DFT results

According to PBEsol, a neutral vacant titanium site (site 1 of 3) in Ti5Co6Cu (C2/m) (24-atom cell, from the pure elements) has a formation energy of 2.62 eV. At the PET-OMat-S (machine-learned potential) level, a neutral iridium-on-gallium antisite defect (next to 4 Ga, 2 Hf and 8 Ir) in HfIr6Ga5 (Immm) (24-atom cell, from the pure elements) shows a formation energy of 2.21 eV. According to r2SCAN, a neutral Sb-on-Zn antisite in Cs2K2ZnSb2 (R-3m) (28-atom cell, from the pure elements) has a formation energy of 0.46 eV. At the vdW-DF-C09 level, a neutral iron-on-titanium antisite defect (13-fold site) in Ti3Fe2Al (P4/mmm) (24-atom cell, from the pure elements) (remark: doubtful: it includes the strain energy of another functional's geometry) shows a formation energy of 1.04 eV. At the PBEsol level, a neutral Pd vacancy (14-fold site) in YPd4Al3 (R-3m) (32-atom cell, from the pure elements) shows a formation energy of 2.06 eV. According to r2SCAN, a neutral Ga vacancy (site 3 of 3) in Ca4MgGa3 (P4/mmm) (32-atom cell, from the pure elements) has a formation energy of 1.00 eV. At the r2SCAN level, a neutral V vacancy (next to 3 C and 3 N) in Nb3V2C2N3 (P3m1) (40-atom cell, from the pure elements) shows a formation energy of 4.19 eV. At the LDA level, a neutral vacant tellurium site in MgTe (magnesium telluride) (Imm2) (under +0.5% of biaxial strain in the (110) plane, 32-atom cell, Mg-rich) shows a formation energy of 1.95 eV. According to PET-OMat-S (machine-learned potential), a neutral vacant tin site (site 1 of 2) in Mg4GaSn3 (P4/mmm) (32-atom cell, from the pure elements) has a formation energy of 0.31 eV. According to PBEsol, a neutral vacant scandium site (13-fold site) in Sc3Rh2Ag (P4/mmm) (24-atom cell, from the pure elements) (remark: doubtful) has a formation energy of 2.65 eV. At the PBEsol level, a neutral gallium-on-aluminum antisite defect (site 2 of 2) in InGaAl2Sb4 (Amm2) (32-atom cell, from the pure elements) shows a formation energy of 0.02 eV. According to vdW-DF-cx, a neutral lanthanum-on-barium antisite defect in BaLaO (P4/nmm) (24-atom cell, from the pure elements) (remark: doubtful: it includes the strain energy of another functional's geometry) has a formation energy of 0.64 eV. According to PBEsol, a neutral vacant magnesium site in MgHfRh4Zn2 (P4/mmm) (32-atom cell, from the pure elements) has a formation energy of 3.22 eV. According to r²SCAN+SOC, a neutral Nb-on-In antisite in NbIn (I4/mmm) (24-atom cell, Nb-rich) (remark: doubtful: it includes the strain energy of another functional's geometry) has a formation energy of 0.90 eV. At the PBEsol level, a neutral Ni-on-Fe antisite (site 2 of 3) in Fe7Ni (I4/mmm) (32-atom cell, Fe-rich) shows a formation energy of -0.13 eV. At the PET-OMat-S (machine-learned potential) level, a neutral vacant gallium site in YGaAl2 (P4/mmm) (32-atom cell, from the pure elements) shows a formation energy of 1.41 eV.